Simulation summary

With TPSS, we obtain for hexagonal Al$_3$NiCoIrZr$_3$ in P$\bar{6}$, No. 174 an electronic DOS in a window of about ±0.2 eV centered on the Fermi energy of 0.523 states/eV per atom. With PBEsol, we obtain for Ge4Si in C2/m a volume of 22.2 Å3/atom. Calculations on hexagonal NbTiGeC in P$\bar{6}$m2, No. 187 with r2SCAN yield a phonon contribution to the basal-plane electrical resistivity at 300 K of 35.94 μΩ cm, a c-axis resistivity due to electron-phonon scattering at 300 K of 64.75 μΩ cm, an electron-phonon mass enhancement parameter λ of 0.809 and an electron mean free path at 300 K of 3.079 nm. Calculations on HgZn3S2Se2 in Amm2 with r2SCAN yield an electron effective mass m* of 0.12 m_e.